Calculated properties

Calculations on monoclinic Al$_{4}$GaN$_{5}$ in Cc with DFT-r2SCAN yield a density of 3.88 g/cm³, an energy above competing phases of 3 meV/atom and a cohesive energy of 5.55 eV/atom.
With r2SCAN+rVV10, we obtain for trigonal Ga$_{2}$Ni$_{3}$Sb$_{4}$ in P$\bar{3}$m1 a volume of 19.7 Å³ per atom.
With derived from DFT (r2SCAN), we obtain for Ba2V3(PF6)F18 in R-3 (start: r²SCAN) a band gap of the r2SCAN run from which G0W0 starts of 3.50 eV.
Calculations on orthorhombic Al$_{3}$BiTe$_{3}$ in Cmc2$_{1}$ with r2SCAN+rVV10 yield a magnetic moment of 0.00 μB per atom.
Calculations on orthorhombic TiC$_{10}$ in Cmmm with DFT-r2SCAN yield a formation energy of 0.09 eV per atom.
With derived from AFQMC on cohesion (with the RPA's size correction), we obtain for tetragonal AuCd$_{2}$TlS$_{4}$ in I4/m a correlation contribution to the cohesive energy of 1.61 eV per atom.
With r2SCAN+rVV10, we obtain for orthorhombic silica (SiO$_{2}$) in Cmc2$_{1}$ a formation energy of -3.02 eV per atom. Experimentally, SiO2 (low quartz (α-quartz), P3121) has a formation enthalpy of -910.9 kJ/mol, or -3.147 eV/atom (298 K).
Calculations on T′-lanthanum cuprate in I4/mmm with r2SCAN+U yield a magnetic moment of 0.00 μB per atom.
With DFT-r2SCAN, we obtain for monoclinic BeCN$_{2}$ in Pc a density of 2.20 g/cm³, an energy above competing phases of 5 meV/atom and a cohesive energy of 5.84 eV/atom.
Calculations on monoclinic TiCuLa$_{2}$O$_{6}$ in C2/c with DFT-HSE06 yield a calculated band gap of 3.00 eV.
With spin-polarised G₀W₀@HSE06 (with r2SCAN+U's spin-orbit coupling added), we obtain for monoclinic MnCuNaGeO$_{4}$ in Pc a margin from the conduction edge up to the lowest empty d level by G0W0 from HSE06 with spin-orbit coupling of 3.60 eV.
With DFT-r2SCAN, we obtain for the (001) surface of Mn2Ir2Al in I4/mmm a surface energy of 1.34 J/m².
Calculations on VTe2 in Pnnm with r2SCAN+rVV10 yield a magnetic moment of 0.00 μB per atom.
Calculations on BaTeO2(SO4) in P-421m with DFT-r2SCAN yield a magnetic moment of 0.00 μB per atom.
With r2SCAN+U, we obtain for MgCrF5 in C2/c (remark: the magnetic order is undecided) a largest atomic moment of 2.38 μB, a magnetisation of 0.42 T and a lead of parallel spins over the best other order of 0.0 meV per magnetic atom.
Calculations on Ti3AuSb5 in P21/m with r2SCAN+rVV10 yield a density of 8.31 g/cm³, an energy above competing phases of 72 meV/atom, a cohesive energy of 4.00 eV/atom and a states at Fermi level of 0.58 per eV per atom.